Calculated properties

[r2SCAN+rVV10] amorphous SiO2 with 4.1 OH per 100 Å² of surface, reaction O-H* + HfCl4 → O-HfCl3* + HCl at a full inhibitor layer of 2,2,6,6-tetramethyl-3,5-heptanedione (enol) (bound by Hthd + OH* → C11H19O2* + H2O; 1.4 per nm²), less one molecule per cell,, surface cell area 1.45 nm² (remark: one patch of a glass that a learned potential made; the slab has a lower form): H–Cl distance between the reacting atoms in the transition state = 1.40 Å, Hf–O distance between the reacting atoms in the transition state = 2.04 Å, O–H distance between the reacting atoms in the transition state = 1.43 Å, Hf–Cl distance between the reacting atoms in the transition state = 2.85 Å